Calculated properties

gallium zinc oxide (amorphous, 1 Ga per 1 Zn), Ga atom (bonded to 4 O; 3.56 Å from the defect) at an O vacancy (charge 0; the missing O was bonded to 2 Ga and 1 Zn; nearest metals Ga at 1.4 Å, Zn at 1.9 Å, Ga at 2.0 Å, Ga at 3.3 Å and Ga at 3.4 Å) by HSE06 on r²SCAN geometries (remark: such values missed their lab check; a learned potential made the glass; the sign means little, as η is near 1) => NQCC C_Q for Ga-71 -15.2 MHz
indium gallium oxide (amorphous, 1 In per 5 Ga), Ga atom (bonded to 4 O at 1.85 to 1.87 Å), quenched structure 3, no defects by LAK on r²SCAN geometries (remark: such values missed their lab check; a learned potential made the glass) => NQCC C_Q for Ga-71 24.8 MHz
gallium zinc oxide (amorphous, 5 Ga per 1 Zn), Ga atom (bonded to 5 O; 3.49 Å from the defect) at interstitial H (charge -1; as H on metal; nearest metals Zn at 1.7 Å, Ga at 1.7 Å, Zn at 2.8 Å, Ga at 3.1 Å and Ga at 3.1 Å) by r2SCAN (remark: such values missed their lab check; a learned potential made the glass; usually not the lowest form at this charge) => NQCC C_Q for Ga-71 -14.5 MHz, asymmetry parameter of the nuclear quadrupole interaction 0.38
amorphous In-Ga oxide (In:Ga = 3:1), Ga atom (bonded to 5 O; to 4 O without the defect; 3.59 Å from the defect) at an O vacancy with one H 3.7 Å away (charge -1; as H on metal; the missing O was bonded to 2 In and 1 Ga; the metals nearest to the vacant site are In at 2.0 Å, In at 2.0 Å, In at 3.4 Å, In at 3.4 Å and In at 3.5 Å) by r2SCAN (remark: such values missed their lab check; a learned potential made the glass; metals trap two of the electrons, and in HSE06 such forms are almost never as stable as charge +1) => NQCC C_Q for Ga-71 -5.4 MHz, asymmetry parameter of the nuclear quadrupole interaction 0.60